First-principles data

r²SCAN run on BaMg15Se16 in I-43m finished: cell volume per atom = 27.3 A^3/atom
r²SCAN run on Cu1 Te2 Y1 in R-3m, rhombohedral finished: cell volume per atom = 26.7 A^3/atom